Calculated properties

DFT (r2SCAN) gives the barium palladium gold germanide Ba$_{2}$Pd$_{3}$AuGe$_{4}$ (space group P-4m2, no. 115) a size of the Au NMR quadrupolar coupling C$_{Q}$ of 136 MHz and a highest nuclear quadrupole resonance frequency of gold of 67.8 MHz.
DFT (r2SCAN) gives the Sc-Ni-Ir compound Sc$_{5}$Ni$_{4}$Ir (space group P4/mmm, no. 123) a principal EFG component V$_{zz}$ at the Ir site of 5.19 ×10²¹ V/m², a η$_{Q}$(Ir) of 0.00, a size of the Ir NMR quadrupolar coupling C$_{Q}$ of 102 MHz and a highest nuclear quadrupole resonance frequency of iridium of 51.2 MHz.
DFT (r2SCAN) gives the Sr-Pt-Cu-In compound Sr$_{2}$PtCuIn$_{4}$ (space group Amm2, no. 38) a principal EFG component V$_{zz}$ at the Pt site of 11.3 ×10²¹ V/m² and a η$_{Q}$(Pt) of 0.72.
DFT (r2SCAN) gives Mg$_{2}$MoO$_{4}$(SeO$_{3}$) (space group P2$_{1}$, no. 4) an RMS atomic displacement (Mg, a axis, 298 K) of 0.087 Å, a √⟨u_b²⟩ of Mg at 298 K of 0.101 Å, an rms displacement of Mg along c at 298 K of 0.090 Å, an RMS atomic displacement (Mo, a axis, 298 K) of 0.084 Å, a √⟨u_b²⟩ of Mo at 298 K of 0.104 Å and an rms displacement of Mo along c at 298 K of 0.075 Å.
DFT (r2SCAN) predicts that the 197Au Mössbauer parameters of MgCuAu2 (space group P4/mmm, tetragonal) has an Au quadrupole splitting of -1.13 mm/s, a principal EFG component V$_{zz}$ at the Au site of -10.3 ×10²¹ V/m² and a η$_{Q}$(Au) of 0.46.
r2SCAN + SOC predicts that the Cr-Pd compound CrPd$_{5}$ (space group P-62m, no. 189) has an orbital contribution to the Cr magnetic moment with spins oriented along the c axis of 0.038 μB and a μ$_{orb}$ of Cr (spins ∥ a) of 0.032 μB.
r2SCAN + SOC gives the Mg-Mn-Pt compound MgMnPt$_{6}$ (space group P4/mmm, no. 123) an orbital contribution to the Mn magnetic moment with spins oriented along the c axis of 0.023 μB and a μ$_{orb}$ of Mn (spins ∥ a) of 0.026 μB.
r2SCAN+U shifted to the HSE06 gap gives BaFe(BO$_{3}$)$_{2}$ (space group P-1, no. 2) an α$_{dir}$(589 nm) of 37 per μm.
DFT (r2SCAN) predicts that the La-Ag-Au compound La$_{2}$AgAu$_{6}$ (space group P-3m1, no. 164) has a principal EFG component V$_{zz}$ at the Au site of -12.6 ×10²¹ V/m², a η$_{Q}$(Au) of 0.01, a size of the Au NMR quadrupolar coupling C$_{Q}$ of 167 MHz and a highest nuclear quadrupole resonance frequency of gold of 83.6 MHz.
r2SCAN + SOC gives n-type conduction in 6H-Ba$_{3}$SrTa$_{2}$O$_{9}$ a peak τ-scaled power factor σS²/τ at 900 K of 15 ×10¹⁰ W/(m K² s).
r2SCAN+rVV10 predicts that AgLaOS(001) on a NaMgAs(001) substrate has a work of separation per unit area of 1.18 J/m2 and an interface dipole barrier of 2.39 eV.
DFT (r2SCAN) gives the Rb-Mn-Bi compound RbMnBi (space group P4/nmm, no. 129) a Néel point of 227 K and a maximum magnon velocity v$_{max}$ of 23 km/s.
DFT (r2SCAN) predicts that LaPt2Au4 (space group I4/mmm) has a principal EFG component V$_{zz}$ at the Au site of 23.9 ×10²¹ V/m², a η$_{Q}$(Au) of 0.97, a size of the Au NMR quadrupolar coupling C$_{Q}$ of 317 MHz and a highest nuclear quadrupole resonance frequency of gold of 181 MHz.
DFT (r2SCAN) gives Lu (space group P6$_{3}$/mmc, no. 194) an average Lu Bader charge of 0.02 e.
r2SCAN+U predicts that AgNi(SO$_{4}$)$_{2}$ (space group P-1, no. 2) (at a temperature of 300 K) has a heat-capacity-weighted mean anharmonic linewidth relative to frequency (%) of 4.1.
r2SCAN+rVV10 predicts that Pb$_{2}$ZrTiO$_{6}$(100) [perovskite (110)] on a CuGaSe$_{2}$(110) substrate has a work of separation per unit area of 0.57 J/m2.
r2SCAN + SOC predicts that the Mn-Fe compound Mn$_{2}$Fe (space group I4/mmm, no. 139) has a magneto-crystalline anisotropy energy density K$_{MCA}$ of -3.03 MJ/m³ and a magnetic anisotropy energy (MAE) of -0.26 meV per magnetic atom.
DFT (r2SCAN) predicts that the scandium chromium boride ScCr$_{2}$B$_{4}$ (space group Immm, no. 71) (remark: The state that began with all its spins parallel has moments of quite other sizes, and lies 99 meV per spin above this order in r2SCAN, which is far less than in the model. So its spins don't follow the model, and none of these values can be relied on) has a Curie-Weiss temperature θ$_{CW}$ of -878 K.
DFT (r2SCAN) predicts that CuB2S4O16 (space group P-1, no. 2) (T = 300 K) has a percentage contribution of four-phonon processes to the scattering of heat-carrying phonons of 9 and a percentage of κ$_{lat}$ carried by phonon coherences of 14.
r2SCAN with HSE06 band edges predicts that chlorine incorporated on the oxygen sublattice in ilmenite LiNbO$_{3}$ (under the most favorable growth conditions for the defect) has a defect formation energy at mid-gap of 0.42 eV.
DFT (r2SCAN) predicts that the Au-Pt-Al compound Au$_{2}$PtAl (space group P4mm, no. 99) has a principal EFG component V$_{zz}$ at the Pt site of 7.09 ×10²¹ V/m², a η$_{Q}$(Pt) of 0.00 and a size of the Al NMR quadrupolar coupling C$_{Q}$ of 0.234 MHz.
r2SCAN+U gives CoP$_{2}$O$_{7}$ (space group P-1, no. 2) an atomic volume of 11.8 Å³/atom.
DFT (r2SCAN) predicts that BaRhZn (space group P4/nmm) has a nearest-neighbour Rh–Zn distance of 2.51 Å and a nearest-neighbour Ba–Rh distance of 3.25 Å.
DFT (r2SCAN) predicts that MoIrSi (space group Pnma) has a size of the Ir NMR quadrupolar coupling C$_{Q}$ of 25.4 MHz and a highest nuclear quadrupole resonance frequency of iridium of 13.4 MHz.
DFT (r2SCAN) gives Cu$_{2}$MgSiTeSe$_{3}$ (space group Cm, no. 8) a m* (hole polaron) of 0.66 mₑ.
r2SCAN+rVV10 with HSE06 band edges predicts that silicon incorporated on the vanadium sublattice in V$_{2}$O$_{3}$(SeO$_{3}$)$_{2}$ (space group P2$_{1}$/c, no. 14) (4e site at (0.04, 0.17, 0.43), most favorable growth conditions for the defect) (remark: further charges may be stable) has a formation energy at the VBM for charge state 0 of 2.93 eV and a formation energy at the VBM for charge state -1 of 4.19 eV.
r2SCAN+rVV10 predicts that BaCu$_{2}$SnSeS$_{3}$ (space group P1, no. 1) has an RMS atomic displacement (Ba, a axis, 298 K) of 0.116 Å, a √⟨u_b²⟩ of Ba at 298 K of 0.113 Å, an rms displacement of Ba along c at 298 K of 0.127 Å, an RMS atomic displacement (Cu, a axis, 298 K) of 0.153 Å, a √⟨u_b²⟩ of Cu at 298 K of 0.154 Å and an rms displacement of Cu along c at 298 K of 0.126 Å.
DFT (r2SCAN) predicts that the 197Au Mössbauer parameters of Hf-Pt-Au compound HfPtAu (space group I4mm, no. 107) has an Au quadrupole splitting of -1.91 mm/s, a principal EFG component V$_{zz}$ at the Au site of -18.0 ×10²¹ V/m² and a η$_{Q}$(Au) of 0.00.
DFT (r2SCAN) predicts that an Yb$_{3}$Ge$_{5}$/AlN(0001) stack has an interfacial energy σ of 1.64 J/m2.
r2SCAN + SOC predicts that FeBO$_{3}$ (space group Pnma, no. 62) has an orbital contribution to the Fe magnetic moment with spins oriented along the c axis of 0.016 μB and an orbital magnetic moment of iron with spins along the b axis of 0.015 μB.
DFT (r2SCAN) predicts that the 193Ir Mössbauer parameters of sodium iridium oxide Na$_{3}$IrO$_{4}$ (space group Cmmm, no. 65) has an Ir quadrupole splitting of -2.77 mm/s, a principal EFG component V$_{zz}$ at the Ir site of -17.5 ×10²¹ V/m² and a η$_{Q}$(Ir) of 0.40.
r2SCAN+rVV10 gives the 189Os Mössbauer spectrum of TlCu2OsCl8 (space group P-1) a signed quadrupole coupling constant (QCC) of Os of 13.47 mm/s, a principal EFG component V$_{zz}$ at the Os site of 18.9 ×10²¹ V/m² and a η$_{Q}$(Os) of 0.17.